Simulation summary

formula; space group; functional; Hill-averaged shear modulus GH [GPa]; E_Hill [GPa]; elastic stiffness constant C11 [GPa]; elastic stiffness constant C12 [GPa]; elastic stiffness constant C13 [GPa]; elastic stiffness constant C33 [GPa]
AlB2P2As; I-4m2; PET-OMAD-S+D3(BJ) (machine-learned potential); 72.05; 181.5; 226.7; 48.40; 87.25; 240.6